Calculated properties

Q: What does rVV10 give for tetragonal C4H12Br2CuN20 (space group P4nc)?
A: The volume per atom is 10.8 A^3/atom.

Task: estimate the r²SCAN result for rhombohedral Mg2Pb5Se2Te5 (space group R3m) ((0001)-plane biaxial strain: +1%).
Answer: volume per atom 31.1 A^3/atom

Q: What does PET-OMat-S (machine-learned potential) give for tetragonal CoIn6 intermetallic (space group P4/mmm) (uniaxial strain ∥ [100]: +2%)?
A: The volume per atom is 24.1 A^3/atom.

Q: What does MACE-MPA-0 (machine-learned potential) give for orthorhombic Ba2Ni2Al intermetallic (space group Immm)?
A: The volume per atom is 27.1 A^3/atom.

Task: estimate the SG4 result for cubic Cu7Al intermetallic (space group Fm-3m).
Answer: density of states N(E) averaged over approximately EF ± 0.2 eV 0.251 states/eV per atom

Task: estimate the HSE result for orthorhombic BaScAuTe3 (barium scandium gold telluride) (space group Cmcm).
Answer: lattice parameter a 4.388 Å, unit cell dimension b 14.85 Å, c-axis lattice parameter 11.21 Å, ρ 6.930 g cm⁻³, ⟨dNN⟩ 2.911 Å and shortest Sc–neighbor distance in the first coordination shell 2.994 Å

Q: What does vdW-DF give for cubic LaAu3O4 (lanthanum gold oxide) (space group Pm-3n)?
A: The volume per atom is 15.8 A^3/atom.

Q: What does PET-OMat-S (machine-learned potential) give for tetragonal Fe4CoPdMn2 intermetallic (space group I4/mmm)?
A: The bulk elastic modulus is 104 GPa.

Task: estimate the r²SCAN result for hexagonal Au2InBi2 intermetallic (space group P63/mmc) (pressure: 6 GPa).
Answer: volume per atom 24.6 A^3/atom

Q: What does LDA give for orthorhombic AlSb (aluminum antimonide) (space group Cmcm)?
A: The lowest zone-center optical phonon frequency (negative if imaginary) is 71.39 1/cm.

Task: estimate the HSE result for rhombohedral Fe6IrSi (iron iridium silicide) (space group R-3m) (lattice parameters set to Fe6IrGa values).
Answer: density of states N(E) averaged over approximately EF ± 0.2 eV 0.187 states/eV per atom, spin polarization around the Fermi energy 25.03 % and maximum atom-resolved spin moment 3.373 μB

Q: What does SevenNet-0 (machine-learned potential) give for monoclinic TiNbSe4 (titanium niobium selenide) (space group C2/m) (remark: without LO-TO splitting)?
A: The maximum zone-center phonon frequency (no LO-TO splitting) is 282 1/cm.

Q: What does SevenNet-0 (machine-learned potential) give for tetragonal Ta6ON5 (space group I4/mmm)?
A: The bulk elastic modulus is 268 GPa.

Q: What does HSE give for orthorhombic RbMgInTe2 (rubidium magnesium indium telluride) (space group Cmme)?
A: The calculated energy gap is 0.00 eV.

Q: What does GGA-PBEsol give for cubic PtN2 (platinum pernitride) (space group Pa-3) ((111)-plane biaxial strain: -1.5%)?
A: The calculated energy gap is 1.62 eV.

Q: What does GGA-PBEsol give for rhombohedral Li2BaCd2Ge2 (lithium barium cadmium germanide) (space group R-3m) (uniaxial strain ∥ [1-100]: -1%)?
A: The volume per atom is 21.9 A^3/atom.